Q: What does DFT (PBEsol) give for orthorhombic Cu2O3 [Fdd2]?
A: The Debye temperature (elastic) is 444.1 K.

Q: What does HISS give for tetragonal Ir3Cu [P4/mmm]?
A: The Debye temperature (elastic) is 416.6 K.

Task: estimate the DFT (r2SCAN) result for hexagonal CoB [P63/mmc].
Answer: Debye temperature (elastic) 758.5 K
In experiments on CoB (Pnma), the Debye temperature is 696 K (calorimetric, low-temperature specific heat).

Task: estimate the hybrid DFT (HSE06) result for Ca2FeO3 [Immm] (remark: doubtful).
Answer: Debye temperature (elastic) 559.5 K

Task: estimate the DFT (PBEsol) result for kesterite Cu2CdGeS4 [I-4].
Answer: Debye temperature (elastic) 311.3 K

Q: What does DFT (PBEsol) give for tetragonal Ti2Pt2TlSb [I-42d]?
A: The Debye temperature (elastic) is 262.6 K.

Task: estimate the hybrid DFT (HSE06) result for La3YBi4 [Cmmm].
Answer: Debye temperature (elastic) 200.2 K

Task: estimate the DFT (PBEsol) result for triclinic AgSnF3 [P1].
Answer: Debye temperature (elastic) 160.8 K